Simulation summary

compound & symmetry & system & functional & result & observed \\
\hline
V₅SiC₂ & I4/mcm & interstitial Al atom (Alᵢ) & r²SCAN & change of the cell's net moment with one Al atom added 0.00 μB & - \\
LuAlB₄ & Cmmm & - & r²SCAN & elongation of the equilibrium shape 1.03; flatness of the equilibrium shape 1.17; share of the equilibrium shape on its main form of face 54 %; mean surface energy of the equilibrium shape 2.04 J/m²; formation energy of a 5 nm particle -0.373 eV per atom; sphericity of the equilibrium shape 0.92 & - \\
Sc₆FeAs₂ & P6̄2m & - & r²SCAN & elongation of the equilibrium shape 1.36; flatness of the equilibrium shape 1; share of the equilibrium shape on its main form of face 50 %; mean surface energy of the equilibrium shape 1.13 J/m²; formation energy of a 5 nm particle -0.560 eV per atom; sphericity of the equilibrium shape 0.93 & - \\
KInCr₂O₈ & R3̄ & - & HSE06 & theoretical band gap 4.06 eV & - \\
InAlO₃ & P6₃/mmc & - & r²SCAN & depth of the self-trapped hole's level 1.80 eV; hole self-trapping energy 0.68 eV & - \\
FeUO₄ & Pca2₁ & - & r²SCAN+U & density 7.76 g/cm³; energy above competing phases 114 meV/atom & - \\
Mg₁₅PdHf₈O₃₂ & P1 & - & r²SCAN & bulk modulus 140 GPa & - \\
Er₃CuAl₃Si₂ & P6̄2m & - & r²SCAN & bulk modulus 98 GPa & - \\
CuZn₂GaTe₄ & I4̄2m & - & HSEsol & formation energy -0.49 eV per atom & - \\
Nb5GaSn2 & I4/mcm & (111) surface & r²SCAN & surface energy 2.00 J/m² & - \\
ScPt5Si & P4/mmm & (112) surface & r²SCAN & surface energy 1.89 J/m² & - \\
Zr3Si & P42/n & (310) surface & PBEsol & work function 3.49 eV & - \\
ordered Zr₀.₅Ti₀.₅N & P4/mmm & (0 0 1) surface plane & r²SCAN & surface energy 1.56 J/m² & - \\
xenotime-type ScPO₄ & - & interstitial Zn atom (Znᵢ) & the study of a defect (r²SCAN, against HSE06's band edges) & defect's formation energy in mid-gap, under the growth that favours it 2.65 eV; interstitial's formation energy in mid-gap, from its element 2.65 eV & - \\
LaMn₆Ge₆ & Cmmm & - & r²SCAN & theoretical band gap 0.00 eV & - \\
Nb₆Pd₇Al₁₆ & Fm3̄m & - & r²SCAN+rVV10 & largest atomic moment 0.33 μB; magnetisation 0.08 T; size of the spin polarisation at Fermi level 54 %; lead of parallel spins over the best other order 8 meV per magnetic atom & - \\
HfMnGe & Pnma & - & r²SCAN & surface energy of the lowest termination of the easiest face 1.66 J/m² & - \\
HfMn₆GaGe₅ & P6̄m2 & - & r²SCAN & bulk modulus 144 GPa & - \\
AlPO4 & Cmcm & - & HSE06 & theoretical band gap 7.30 eV & AlPO4 (phase not stated): optical gap 8.1 eV \\
Cu₂BeSnSe₄ & I4̄ & - & HSE06 & volume 21.7 Å³ per atom & - \\
Bi₂S & P3̄m1 & - & r²SCAN+D4 & magnetic moment 0.00 μB per atom & - \\
Sc₃Zn₃O & Fd3̄m & - & r²SCAN & bulk modulus 111 GPa & - \\
AgIn3As2Se2 & P-4m2 & start: HSE06 & G0W0@HSE06 & least direct gap by G0W0 from HSE06 0.64 eV; excess of the least direct gap over the band gap by G0W0 from HSE06 0.00 eV & - \\
ScPd₇As₂ & I4/mmm & - & r²SCAN & volume 16.3 Å³ per atom & - \\